{"compound": "underdense amorphous InGaZnO₄ of density 4.75 g/cm³", "system": "In atom (bonded to 5 O; 3.90 Å from the defect) at interstitial H (charge -1; as H on metal; nearest metals Ga at 1.7 Å, In at 2.0 Å, In at 2.4 Å, In at 3.2 Å and Ga at 3.4 Å)", "method": "LAK on r2SCAN geometries", "remark": "such values missed their lab check, which had only other elements; a learned potential made the glass; usually not the lowest form at this charge", "¹¹⁵In NQCC (C_Q) [MHz]": -180}
{"compound": "CuAl₂", "space_group": "No. 140", "system": "Zr substituting for Cu", "method": "RPBE on r2SCAN geometries", "remark": "not checked against measurements", "dissolution energy of Zr with elemental bulk Zr and Cu as reference states [eV]": 1.48}
{"compound": "MoO* dissociation to Mo* and O* on Mo(110) at a preadsorbed C coverage of 7.1 nm⁻²", "system": "1.12 nm² of surface per periodic cell", "method": "harmonic transition-state theory on r2SCAN+rVV10//rev-vdW-DF2", "remark": "the same calculation in rev-vdW-DF2 missed its lab check on clean surfaces' barriers; the surface itself rearranges; the layer rearranges into a lower form than its reference; the layer has a lower arrangement that the search missed; the layer rearranges into a higher form than its reference, and a lower one may exist; the search may have missed a lower arrangement of the layer; may include a further rebuilding of the surface; only an estimate, as no saddle converged", "log10 of the reverse rate coefficient in s⁻¹ per surface site at 300 °C, for unit coverages of the reacting species": 3.1}
{"compound": "aminated monoclinic HfO₂ (001), bearing 3.8 bridging NH₂ per nm² and 3.8 bridging OH per nm²", "system": "etch step *Hf + *OH + HF(g) + NH3(g) → *Hf-F + H2O(g) + NH3(g) (HF turning OH into H2O, with NH3 as the proton's relay), simulation cell with a 1.06 nm² cross-section parallel to the surface", "method": "r2SCAN+rVV10", "remark": "the surface is metastable, as it has a lower form", "r‡(O-Hf), longer of two cleaved bonds [Å]": 2.31, "minimum possible magnitude of the TS imaginary frequency [cm⁻¹]": 582}
{"compound": "am-In₂O₃", "system": "O atom (bonded to 3 In; 3.77 Å from the defect) at interstitial H (charge -1; as H on metal; nearest metals In at 1.8 Å, In at 2.3 Å, In at 2.5 Å, In at 2.5 Å and In at 3.2 Å)", "method": "DFT-r2SCAN", "remark": "not checked against measurements; a learned potential made the glass; usually not the lowest form at this charge; without the cell's charged background, about 0.2 eV higher per unit of positive charge; with the core hole its sign may differ", "O 1s BE shift (initial state only) vs. mean O BE of the defect-free film [eV]": -0.25, "initial-state ΔBE(O 1s) vs. the same atom without the defect [eV]": -0.06}
{"compound": "reaction Ru(dmbd)(CO)3* → Ru(CH3C(CH)C(CH2)CH3)(CO)3* + H* on Ru(0001) precovered with 0.6 dmbd per nm²", "system": "1.59 nm² cell, dmbd: 2,3-dimethylbutadiene", "method": "rev-vdW-DF2", "remark": "this method missed its lab check on clean surfaces' barriers; DFT didn't follow the whole path", "TS energy vs. gas-phase reactant [eV]": -3.72, "ETS(covered) − ETS(clean), both relative to the gas phase [eV]": -0.23}
{"compound": "gaseous AlH2(SiH3)", "system": "name: dihydrido(silyl)aluminium", "method": "ωB97M-V//ωB97X-D3(BJ)", "weight of Si-centered 3p orbitals in the vertical-ionization hole orbital [%]": 42, "weight of H-centered 1s orbitals in the vertical-ionization hole orbital [%]": 29, "weight of Al-centered 3p orbitals in the vertical-ionization hole orbital [%]": 20, "portion of the vertically ionised orbital falling outside the shells occupied in the free atoms [%]": 6, "r.m.s. radius of the orbital that loses an electron on vertical ionisation [Å]": 1.9}
{"compound": "formation of CrO₂Cl and HCl from CrO₂Cl₂ and a free H atom via gas-phase abstraction", "method": "ωB97M-V//ωB97X-D3(BJ)", "Eckart tunneling coefficient of the highest-lying transition state at 100 °C": 3.9, "Eckart tunneling coefficient of the highest-lying transition state at 200 °C": 2.3, "Eckart tunneling coefficient of the highest-lying transition state at 300 °C": 1.8, "Eckart tunneling coefficient of the highest-lying transition state at 400 °C": 1.5}
{"compound": "iPrOH adsorbed on α-cristobalite SiO2(101) with 4.9 single silanols per nm²", "system": "intact molecule, surface coverage 0.61 nm^-2", "method": "rev-vdW-DF2//r2SCAN+rVV10", "remark": "the same calculation in r2SCAN+rVV10 missed its lab check", "energy of adsorption, negative when adsorption is favorable [eV]": -0.87}
{"compound": "Si", "space_group": "No. 227", "system": "nickel interstitial at the 90° Shockley partial, Burgers vector 1/6⟨112⟩, line along ⟨110⟩, glide plane (111), core structure: glide set, with the double-period reconstruction, one defect per 15.4 Å of line", "method": "HSE06 on r2SCAN geometries", "remark": "the same calculation in r2SCAN missed its lab check", "Eb to the dislocation (q = 0, Eb > 0 attractive) [eV]": 0.58}
{"compound": "Si-O scission by OH⁻(aq) in Si(OH)₃-OHf(OH)₃ (Hf silicate cluster)", "system": "3 added explicit waters, c(etchant) = 1 mol/L, associative path instead of the lowest path located", "method": "ωB97M-V/C-PCM//B3LYP-D4", "remark": "this method missed its lab check; the metal has fewer neighbors than in many solids, so may react far more easily than its film; the metal may hold too few waters; forms with a further bridge, which can be much lower, were left out", "Gibbs free energy barrier at 25 °C (largest rise from the reactants or any preceding minimum) [kJ mol⁻¹]": 80.5}
{"compound": "otherwise H-passivated 4H-SiC(0001̄)", "system": "reaction H2(g) + Cl* → H* + HCl(g) (exchange with a surface group; the two bonds swap partners) at a surface C atom, neighbouring C site occupied by H, cell area 0.98 nm²", "method": "r2SCAN+rVV10", "transition-state interatomic distance of the H–C bond made in the reaction [Å]": 2.23, "transition-state interatomic distance of the H–Cl bond made in the reaction [Å]": 2.03, "TS bond length of the H–H bond that is cleaved [Å]": 0.79, "TS bond length of the C–Cl bond that is cleaved [Å]": 3.31, "lower bound on ν_imag at the transition state [cm⁻¹]": 738}
{"compound": "fluorine incorporated in place of oxygen in an amorphous oxide of In, Ga and Zn in the atomic ratio 1:3:6", "system": "site-averaged, EF at the CBM, relative to ½F₂ and ½O₂", "method": "HSE06 (relaxed in HSE06)", "remark": "a learned potential made the glass; not checked against measurements; some of its traps are shallow in r2SCAN, and may ionise in a larger cell", "formation energy in charge state -1 [eV]": 0.45}
{"compound": "Mn_6 cluster on the clean TiN(100) surface", "system": "most stable flat-lying geometry", "method": "r2SCAN+rVV10", "minimum intra-cluster Mn-Mn bond length [Å]": 2.73, "shortest interatomic distance to N in the surface [Å]": 2.05, "Q_Bader of the cluster [e]": 0.91, "μ_spin(cluster), Hirshfeld [Bohr magnetons]": 0.1, "cluster–support adhesion energy, E_adh (gas-phase cluster fixed in the adsorbed geometry as reference, positive for binding) [eV]": 10.07}
{"compound": "Mg₂Rh", "space_group": "No. 139", "method": "LAK", "remark": "not checked against measurements", "AFS (sum of spin-up and spin-down) [Å⁻²]": 23.1, "mean Fermi velocity vF [×10⁵ m/s]": 8.44, "density of states at the Fermi level [states/(eV atom)]": 0.295}
{"compound": "the aqueous cleavage of the Si-Si bond of SiHF2-SiH3 (a cluster model of silicon) by water", "system": "3 further explicit waters, in pure water, associative path", "method": "ωB97M-V/SMD//B3LYP-D4", "remark": "this method missed its lab check", "gas-phase electronic contribution to the activation free energy at 25 °C [kJ mol⁻¹]": 110.0, "continuum solvation correction ΔΔG_solv to the free-energy barrier at 25 °C [kJ mol⁻¹]": -68.5, "ΔZPVE term in ΔG‡ (25 °C) [kJ mol⁻¹]": -0.5, "ΔH_therm contribution to ΔG‡(25 °C) [kJ mol⁻¹]": -1.4, "−TΔ‡S (25 °C) [kJ mol⁻¹]": 44.4}
{"compound": "gas-phase reaction Si(NMe2) → Si + NMe2", "method": "PBE0-D3(BJ)", "Si-N bond distance to the departing ligand in the reactant complex [Å]": 1.710, "summed Wiberg-Mayer bond order to the departing ligand": 1.25, "relaxed force constant of the dissociating bond [N/m]": 439, "Q_Bader(L), L = leaving ligand, reactant geometry [e]": -0.75, "De to unrelaxed fragments [kJ mol⁻¹]": 389}
{"compound": "amorphous Ga-Zn oxide (Ga:Zn = 5:1)", "system": "Ga atom (neighbours O at 1.82, 1.85 and 1.86 Å; H at 1.67 Å; nearest metal Ga at 3.07 Å; 1.67 Å from the defect) at an O vacancy holding one H (charge 0; as H on metal; the missing O was bonded to 3 Ga; nearest metals Ga at 1.8 Å, Ga at 1.9 Å, Ga at 2.8 Å, Ga at 2.9 Å and Zn at 3.4 Å)", "method": "HSE06 on r2SCAN geometries", "remark": "a learned potential made the glass; the structure isn't a minimum in HSE06; this form is never the stable one in HSE06", "atomic s spin population ρs in the PAW sphere [electrons]": 0.020, "atomic p spin population (PAW sphere) [electrons]": 0.035, "d contribution to the atomic spin moment inside the PAW sphere [electrons]": 0.005}
{"compound": "gaseous HfF4(thf)⁻", "system": "doublet, anion of: tetrafluoro(tetrahydrofuran)hafnium", "method": "ωB97X-D3(BJ)", "remark": "the ion is at best metastable", "maximum F-Hf-O angle [°]": 88}
{"compound": "TiSi₂", "space_group": "No. 70", "system": "Br interstitial, lowest-energy site, Br kicks out Si and occupies its site, Br coordinated by 5 Ti and 10 Si, host Si displaced off-lattice, Br referenced to gas-phase Br₂", "method": "PBEsol on rescaled r2SCAN geometries", "remark": "not checked against measurements", "heat of solution without zero-point correction [eV]": 3.86, "solution energy with zero-point vibrational energy (ZPVE) evaluated at the r2SCAN level [eV]": 3.88}
{"compound": "polar orthorhombic ZrO₂ (space group Pca2_1) with 3.12% of the cations replaced by Ga and 1.56% of the anions replaced by F", "system": "cell relaxed to zero stress, single Zr₃₁GaO₆₃F SQS, all units switched together through Pbcm, oxygen penetrating the cation planes", "method": "DFT-PBEsol", "remark": "not checked against measurements", "polarization reversal barrier [meV per formula unit]": 127.2, "total energy change on polarization reversal with the dopant configuration frozen [meV per formula unit]": 0.1, "half of the polarisation reversal 2P_s along the c-axis [μC/cm2]": 68.0}
{"compound": "splitting of SiH₃SiHSiH₃* into SiH₃SiH* and SiH₃* on the silicon-terminated (021) face of ZrSi₂ (c the shortest axis, b the longest)", "method": "harmonic transition-state theory on rev-vdW-DF2", "remark": "this method missed its lab check on barriers; an earlier saddle may be higher", "log₁₀ of the forward rate constant kf (s⁻¹) at 200 °C": 8.3, "log₁₀ of the forward rate constant kf (s⁻¹) at 300 °C": 9.1, "log₁₀ of the forward rate constant kf (s⁻¹) at 400 °C": 9.6}
{"compound": "hexagonal wurtzite GaN", "system": "uniform switching path through layered-hexagonal, (0001) film, ε_biax = +3%", "method": "HSE06 on r2SCAN+rVV10 geometries", "remark": "not checked against measurements", "polarization reversal barrier [meV per formula unit]": 448.9}
{"compound": "bare Cu(111) surface", "system": "ordered monolayer of the carboxylic acid C11H5F17O2 (R-COOH → RCOO* + ½ H2, R = 1H,1H,2H,2H-perfluorodecyl), coverage 3.04 molecules nm⁻², 1 per surface cell", "method": "rev-vdW-DF2", "remark": "this kind of calculation missed its lab check; such tilts were far too large", "tail-group tilt (from surface normal) [°]": 41}